{"compound": "BaPbGaF₇", "space_group": "C2/m", "method": "r²SCAN", "enthalpy of formation [eV per atom]": -3.19}
{"compound": "CaZrS₃", "space_group": "R3̄", "method": "r²SCAN", "enthalpy of formation [eV per atom]": -2.03}
{"compound": "YAgTe₂", "space_group": "P4̄2₁m", "method": "r²SCAN+rVV10", "enthalpy of formation [eV per atom]": -1.08}
{"compound": "ThP₂", "space_group": "P2₁/m", "method": "r²SCAN+rVV10", "enthalpy of formation [eV per atom]": -1.24}
{"compound": "Ca₃S₂F₂", "space_group": "R3̄m", "method": "PBEsol", "enthalpy of formation [eV per atom]": -2.94}
{"compound": "Rb₂BaCdF₆", "space_group": "P2₁", "method": "r²SCAN", "enthalpy of formation [eV per atom]": -3.14}
{"compound": "CaSm₂CF₄", "space_group": "R3̄m", "method": "r²SCAN", "enthalpy of formation [eV per atom]": -3.23}
{"compound": "CsPaO₃", "space_group": "Pm3̄m", "method": "r²SCAN", "enthalpy of formation [eV per atom]": -3.30}
{"compound": "ErMgGa", "space_group": "P6̄2m", "method": "r²SCAN", "enthalpy of formation [eV per atom]": -0.56}
{"compound": "LaTaO₂F₄", "space_group": "P6₃/m", "method": "r²SCAN", "enthalpy of formation [eV per atom]": -3.84}
{"compound": "MoNiAs", "space_group": "Pnma", "method": "r²SCAN", "enthalpy of formation [eV per atom]": -0.17}
{"compound": "Ni₄OsIr₃", "space_group": "P4̄m2", "method": "r²SCAN", "enthalpy of formation [eV per atom]": 0.00}
{"compound": "Mn2NiGe2", "space_group": "P-6m2", "method": "r²SCAN", "enthalpy of formation [eV per atom]": -0.24}
{"compound": "SrLaH₅", "space_group": "P4/mmm", "method": "r²SCAN", "enthalpy of formation [eV per atom]": -0.64}
{"compound": "Pd₅SbP", "space_group": "P4/mmm", "method": "BEEF-vdW", "enthalpy of formation [eV per atom]": -0.42}
{"compound": "ThTe₂", "space_group": "P3̄m1", "method": "PBEsol", "enthalpy of formation [eV per atom]": -1.06}
{"compound": "Ga₄AlAs₅", "space_group": "Cmc2₁", "method": "r²SCAN+rVV10", "enthalpy of formation [eV per atom]": -0.47}
{"compound": "CeIr₂Si₂", "space_group": "I4/mmm", "method": "r²SCAN", "enthalpy of formation [eV per atom]": -1.13}
{"compound": "Cu₃ZnTe₄", "space_group": "P3̄m1", "method": "PBE", "enthalpy of formation [eV per atom]": -0.11}
{"compound": "KPrTe2", "space_group": "R-3m", "method": "r²SCAN+rVV10", "enthalpy of formation [eV per atom]": -1.68}
{"compound": "Ir₃Te₂Se₆", "space_group": "R3̄", "method": "r²SCAN", "enthalpy of formation [eV per atom]": -0.30}
{"compound": "CsRbCu₄O₃", "space_group": "C2/m", "system": "NM calculation", "method": "r²SCAN+rVV10", "enthalpy of formation [eV per atom]": -0.86}
{"compound": "Ba₂IrTaO₆", "space_group": "Fm3̄m", "method": "r²SCAN", "enthalpy of formation [eV per atom]": -2.67}
{"compound": "MgGa₂O₄", "space_group": "R3m", "method": "r²SCAN", "enthalpy of formation [eV per atom]": -2.36}